Calculated properties

formula & space group & system & functional & remark & result \\
\hline
IGZO (InGaZnO$_{4}$) & P2/m, #10 & Hf$_{\mathrm{In}}$–O$_{\mathrm{i}}$, Ga and Zn ordered in rows, charge +1, on the In site with 6 O at 2.17 to 2.23 Å and the O site with 1 Ga at 1.94 Å and 3 In at 2.21 to 2.23 Å, atom: Ga with 4 O at 1.84 to 1.87 Å, 5.3 Å from the defect & PBEsol ΔSCF on r²SCAN geometries & such values missed their lab check, which had only other elements & ΔE$_{B}$(Ga 2p) relative to the perfect crystal 0.52 eV \\
freestanding (011)-oriented nonpolar Pbcn HfO$_{2}$ thin film with a thickness of 12 cation layers & - & indexed on a 4.9 × 5.7 × 5.2 Å cell, bare & r²SCAN+rVV10 & not checked against measurements; the k-mesh can miss a band edge & average bulk-based EA of the two surfaces 2.63 eV \\
clean Ru(0001) & - & reaction MoO2Cl2 → MoOCl2* + O* at a full inhibitor layer of acetylacetone (enol) (bound by Hacac → C5H7O2* + ½ H2; 2.5 per nm²), 1.57 nm² cell, gas at 10 Pa & transition-state theory on r²SCAN+rVV10 & not checked against measurements; the inhibitors move aside, over an unknown barrier; with estimated vibrations & log10 of the prefactor of the reaction from the adsorbed state in s⁻¹ at 400 °C 13.2; log10 of the first-order rate constant for reaction of the adsorbed species, in s⁻¹, at 400 °C 7.4 \\
α-quartz SiO2 & P3221 & vacancy of O next to a vacancy of Si, net spin 0 μB at charge 0 and 1 μB at charge -1, in a metastable form at charge -1 & DD-r²SCAN & a lower electronic state was found; such values missed their lab check & E$_{rel}$ (q = 0, from the q = -1 geometry) 4.53 eV; E$_{rel}$ (q = -1, from the q = 0 geometry) 5.00 eV \\
fluorinated α-Al$_{2}$O$_{3}$(0001) with 15.3 F/nm² & - & reaction Al* + 3 F* + 2 Sn(acac)2(g) → Al vacancy + AlF(acac)2(g) + 2 SnF(acac)(g) at a top Al atom (originally bonded to 3 O and 3 F), 1.37 nm² cell & ωB97M-V//r²SCAN+rVV10 & r2SCAN+rVV10 missed its lab check on which materials etch & total reaction energy per atom removed 3.19 eV \\
amorphous oxide with a metal composition of In:Ga:Zn = 3:2:1 & - & In atom (neighbours O at 2.04, 2.09, 2.20, 2.21 and 2.27 Å; nearest metal Ga at 3.01 Å; 4.7 Å from the defect) at interstitial H (charge 0; as H on metal; nearest metals Zn at 1.7 Å, Ga at 2.5 Å, In at 2.8 Å, Ga at 2.9 Å and In at 2.9 Å) & r2SCAN meta-GGA & a learned potential made the glass; this method's Ga and In couplings were 30 to 70% too small in two measured radicals; the isotropic part lacks core polarization; this form is never the stable one in HSE06 & A$_{iso}$(¹¹⁵In) 37.5 MHz; weakest principal hyperfine coupling to the indium-115 nucleus 35.4 MHz; ¹¹⁵In HFCC (intermediate-magnitude principal component) 35.4 MHz; ¹¹⁵In HFCC (largest-magnitude principal component) 41.7 MHz \\
gallium(III) arsenide (GaAs) & F$\bar{4}$3m, #216 & As vacancy at the Ga core of the 90° Shockley partial, Burgers vector 1/6⟨112⟩, line along ⟨110⟩, glide plane (111), core structure: glide set, with the double-period reconstruction, one defect per 16.0 Å of line & HSE06 on r²SCAN geometries & the same calculation in r2SCAN missed its lab check in Si; includes the potential of a charged line, which depends on the cell & dislocation binding energy for a Fermi level 0.45 eV above the valence band maximum, positive if attractive 1.68 eV; dislocation binding energy for a Fermi level 1.19 eV above the valence band maximum, positive if attractive 1.15 eV \\
Al & Fm-3m & vacancy of Al, in the lowest form on its migration path & DFT (PBEsol) & this method missed its lab check & isotropic elastic dipole (positive for lattice expansion) -2.5 eV \\